Computed values

- InCu₇O₄ [C2/m]: DFT-PBEsol (remark: doubtful: the gap is so narrow that the bands may be inverted) hole effective mass (harmonic mean over directions) 1.393 m0
- K₂MnF₅ [C2/m]: PBE+U total magnetic moment per atom 0.50 μB per atom